Simulation summary

In experiments on KTaO3 (Pm-3m), the static permittivity is 243 (perovskite, 295 K). With PBEsol, we obtain for perovskite KTO (remark: doubtful) a static dielectric constant of 226.6.
With PBEsol, we obtain for h-BN-type magnesium oxide (started as wurtzite) an energy relative to the P63/mmc structure of 0.00 meV/atom.
Calculations on SnGe3Se2S2 (Pm) (+1.5% biaxial strain in the (001) plane) with rev-vdW-DF2 yield a hole mass (harmonic mean over directions) of 0.539 m_e, an energy relative to the unstrained cell of 2.498 meV/atom and a mean in-plane stress, positive in tension of 1.225 GPa.
With HSE06@PBE, we obtain for ordered In1.25Ga0.75O3 (P1) a theoretical band gap of 2.57 eV.